GeSiN2O (P2_1, #4) (+2.25% equibiaxial strain in (100), other strain components zero) was studied in DFT-PBE, where its average distance from each atom to its closest neighbor equals 1.719 Å, its minimum first-shell coordination distance d_min of Si equals 1.645 Å and its maximum first-shell Si–neighbour separation r_max equals 1.761 Å.
Within DFT (LDA), In3AlPAs3 (R3m) (+1.5% biaxial strain in the (0001) plane, other dimensions held) is found to have an average distance from each atom to its closest neighbor of 2.537 Å, a minimum first-shell coordination distance d_min of P of 2.538 Å and a maximum first-shell P–neighbour separation r_max of 2.569 Å.
CoFe3 (P4/mmm) (+1.5% biaxial strain in the (001) plane, other dimensions held) was studied in DFT-PBEsol, where its average distance from each atom to its closest neighbor equals 2.448 Å, its minimum first-shell coordination distance d_min of Co equals 2.446 Å and its maximum first-shell Co–neighbour separation r_max equals 2.446 Å.
TaVH (Cm, #8) (+1.5% equibiaxial strain in (001), other strain components zero) was studied in DFT-PBEsol, where its average distance from each atom to its closest neighbor equals 1.847 Å, its minimum first-shell coordination distance d_min of H equals 1.789 Å and its maximum first-shell H–neighbour separation r_max equals 1.963 Å.
Ce2BaSnO6 (R3, #146) (lattice fixed to that of Ce2SnPbO6) was studied in DFT-PBEsol, where its average distance from each atom to its closest neighbor equals 2.263 Å and its avg. NN distance at the Ba site (6 neighbors) equals 2.751 Å.
Within DFT-PBE, HfZrTi2N2 (P2_1, #4) (-3.6% equibiaxial strain in (010), other strain components zero) is found to have an average distance from each atom to its closest neighbor of 2.093 Å, a minimum first-shell coordination distance d_min of Hf of 2.181 Å and a maximum first-shell Hf–neighbour separation r_max of 2.187 Å.
Mg4Zn3O7 (R3m, #160) (+1% equibiaxial strain in (0001), other strain components zero) was studied in DFT-PBEsol, where its average distance from each atom to its closest neighbor equals 2.126 Å, its minimum first-shell coordination distance d_min of O equals 2.113 Å and its maximum first-shell O–neighbour separation r_max equals 2.152 Å.
MgCd4ZnS6 (P3m1, #156) (+2.4% equibiaxial strain in (10-10), other strain components zero) was studied in DFT (r2SCAN), where its average distance from each atom to its closest neighbor equals 2.503 Å, its minimum first-shell coordination distance d_min of Cd equals 2.558 Å and its maximum first-shell Cd–neighbour separation r_max equals 2.597 Å.